Computed values

formula & space group & case & method & remark & result \\
\hline
rock salt ZnO with Li on 4.17% of the cation sites and Sc on 4.17% of the cation sites & - & stress-free, one quasi-random Zn44Li2Sc2O48 cell & r2SCAN+rVV10 & - & average QTAIM atomic charge of Zn 1.33 e; average QTAIM atomic charge of Sc 2.07 e; average QTAIM atomic charge of Li 0.90 e; average QTAIM atomic charge of O -1.35 e \\
amorphous In-Ga-Zn oxide (In:Ga:Zn = 1:2:1) & - & O atom (bonded to 2 Ga and 1 Zn; 2.79 Å from the defect) at an O vacancy holding one H (charge -1; as H on metal; the missing O was bonded to 1 In and 2 Ga; nearest metals Ga at 1.7 Å, Ga at 2.1 Å, Ga at 2.5 Å, In at 3.2 Å and In at 3.4 Å) & LAK on r2SCAN geometries & such values missed their lab check; a learned potential made the glass; metals trap two of the electrons, and in HSE06 such forms are almost never as stable as charge +1; includes a lasting rearrangement of the glass & C_Q (e²qQ/h) of ¹⁷O 5.18 MHz \\
reaction Ni(iPr-amd)2* → Ni(iPr-amd)* + iPr-amd* on Al-terminated NiAl(100) & - & iPr-amd: N,N'-diisopropylacetamidinate & harmonic transition-state theory on rev-vdW-DF2 & this method missed its lab check on barriers; the path may rise further; only an estimate, as no saddle converged & log10 of the reverse rate constant in s⁻¹ at 300 °C, per site at unit coverages -40.5; common logarithm of the reaction probability per molecule striking the surface from the gas at 300 °C -0.8 \\
gaseous As(SH)3 & - & name: tris(sulfanyl)arsine & binary-encounter-Bethe (BEB) theory on Hartree-Fock orbitals with an ωB97M-V threshold & this method missed its lab check & peak total electron-impact ionisation cross-section 15.6 Å² \\
O-vacancy complex with 2 N in place of 2 neighboring O, near the interface between amorphous Al$_{2}$O$_{3}$ and the amorphous InGaZnO$_{4}$ beneath it & - & distance from interface 1 into the amorphous InGaZnO$_{4}$: 0.2 Å & HISS & one site in one model; shallow levels aren't counted; involves a charge at which two N have bonded as N2 or its anion; the defect moves or rebonds away from this site; includes a wider rearrangement of the stack; its depth differs with its charge & energetically favored charge state with the Fermi level at the top of the valence band of amorphous InGaZnO$_{4}$ 6 e \\
solid Fe(C7H9O)(C5H5) (C7H9O has SMILES CC(O)c1cc[cH-]c1) & - & molecular solid, space group: I41cd, formula units per primitive cell: 8 & r2SCAN-D4//rev-vdW-DF2 & the same calculation in rev-vdW-DF2 missed its lab check on differences between like compounds & magnitude of the static lattice energy (vibrations neglected) 103.3 kJ/mol; enthalpy of sublimation at 298 K, estimated as the static sublimation energy minus 2RT 98.3 kJ/mol; static sublimation energy (D4 dispersion term only) 53.7 kJ/mol \\
4H-SiC & - & vanadium substituting for Si next to interstitial H, 4H polytype, charge -1, nearly C3v symmetry, local vibrational mode: the 3rd highest of 3 & RPBE at r2SCAN's lattice & - & harmonic wavenumber 1190 cm-1 \\
Sn substituting for Cu at the Σ5 (310)[001] symmetric tilt grain boundary in θ-CuAl2 & - & solute coverage of 1.1 nm⁻² & PBEsol + Landauer transport & the same calculation in r2SCAN missed its lab check on pure metals' clean boundaries; may include another fault beside the boundary; may not be converged & ΔRA relative to the clean boundary 0.081 fΩ m²; ASR (area-specific resistance) 0.528 fΩ m²; electron reflection coefficient R (mean) 33.6 %; Landauer conductance per unit area 0.6354 ×10¹⁵ S/m² \\
the reaction Mo(acac)3* → Mo(acac)2* + acac* on Mo(110) precovered with 9.1 H per nm² & - & 1.75 nm² cell, acac: acetylacetonate & harmonic transition-state theory on rev-vdW-DF2 & this method missed its lab check on clean surfaces' barriers; may be too fast, as any rise to the separated fragments isn't counted & log10 of the rate constant of the forward reaction in s⁻¹ at 200 °C 8.4; log10 of the rate constant of the forward reaction in s⁻¹ at 300 °C 9.2; log10 of the rate constant of the forward reaction in s⁻¹ at 400 °C 9.8; log10(s$_{r}$) at 300 °C, with s$_{r}$ the reactive sticking coefficient without blocking by the layer 0.0 \\
an O vacancy with added H near the interface of Hf0.5Zr0.5O2/SiO2 on Si(001) & - & 0.1 Å into the amorphous Hf0.5Zr0.5O2 from interface 2, the first interface of SiO2 with Hf0.5Zr0.5O2 & HISS & one site in one model; a metastable level in HSE06; the passivant doesn't stay bonded at the defect; includes a wider rearrangement of the stack; its depth differs with its charge; the same calculation in HSE06 missed its lab check & ε(0/-1) − E$_{VBM}$, Si 1.40 eV \\
HfZrO$_{4}$ & Pc, #7 & C–Y defect pair (C$_\text{O}$–Y$_\text{Zr}$), polar orthorhombic phase, Hf and Zr in alternate (001) planes, charge +2, at a 4-fold site of O, C1 symmetry, local vibrational mode: the highest of 2 & DFT-r2SCAN & - & fraction of the mode's kinetic energy localized on the defect's C atom 0.60; fraction of the mode's kinetic energy on an O atom 1.39 Å from the defect's C (larger fraction of 2 such atoms) 0.20; fraction of the mode's kinetic energy on an O atom 1.39 Å from the defect's C (smaller fraction of 2 such atoms) 0.19 \\
Ru2Al3 & I4/mmm & dissolved Pd, rich limits set by the pure elements or spontaneous vacancies, ignoring other compounds & DFT-r2SCAN & this method missed its lab check; this route is in doubt & Ru-rich equilibrium activation enthalpy of diffusion via V_Ru, with its most stable site as the zero of energy 5.81 eV; Q (V_Al mechanism, equilibrium, Ru-rich, from the most stable site) 3.72 eV; Q (V_Ru mechanism, equilibrium, Al-rich, from the most stable site) 3.90 eV; Al-rich equilibrium activation enthalpy of diffusion via V_Al, with its most stable site as the zero of energy 8.19 eV \\
hafnon (HfSiO$_{4}$) & - & Ti–vacancy defect pair (Ti$_\text{Hf}$–V$_\text{Si}$), lowest formation energy configuration for each q & DFT-HSE06 & the supercell may bias an open shell's anisotropy; not checked against measurements & lowest principal value of the force dipole tensor at defect charge q = -1, Fermi level at the top of the valence band (positive when it dilates the crystal) 0.2 eV; middle of the three eigenvalues of the elastic dipole P, charge state q = -1, Fermi level pinned at the VBM, P > 0 for expansion 5.6 eV; P$_{1}$ in the -1 charge state for E$_{F}$ = E$_{v}$ (elastic dipole principal values ordered P$_{1}$ ≥ P$_{2}$ ≥ P$_{3}$, positive for dilatation of the crystal) 8.9 eV \\
silicon (100) surface in the 2×1 reconstruction with one hydrogen atom at each end of every dimer & - & etch step (*Si)2(*SiH)Si(OH) + H2O2(g) → (*Si)(*SiH)Si(OH)2 + *Si(OH) (H2O2 breaking the Si-Si back bond), 1.18 nm² surface cell & r2SCAN+rVV10 & its k-points omit Γ, so the gap may be too wide & position of the slab's highest filled level prior to reaction, with the vacuum level set to zero -5.13 eV; vacuum-referenced lowest unoccupied eigenvalue of the slab prior to the step -3.48 eV; highest occupied orbital energy ε$_{HOMO}$ of the slab relative to E$_{vac}$ (post-step, any volatile product removed) -5.12 eV; lowest unoccupied orbital energy ε$_{LUMO}$ of the slab relative to E$_{vac}$ (post-step, any volatile product removed) -3.27 eV \\
freestanding anatase (I41/amd) TiO$_{2}$ (110) slab with 12 cation layers & - & after adsorption of 3 H$_{2}$O per 25 Å² on each of the two surfaces & one-shot HSE06 on r2SCAN+rVV10 orbitals and geometries & not checked against measurements; these methods wrongly put other TiO2 phases below rutile & relative energy (bulk P42/mnm rutile plus free H$_{2}$O at 0 K taken as zero) -232.7 meV per cation; parent-crystal energy referenced to the bulk P42/mnm rutile phase -90.5 meV per cation \\
ZnO & - & Li–S defect pair (Li$_\text{Zn}$–S$_\text{O}$), charge state 0, total spin 1/2, point group approx. Cs & r2SCAN on HSE06 geometries & this charge is never the stable one & total net spin on lithium atoms 0.02 electrons; total net spin on oxygen atoms 0.50 electrons; total net spin on sulfur atoms 0.37 electrons; total net spin on zinc atoms 0.11 electrons \\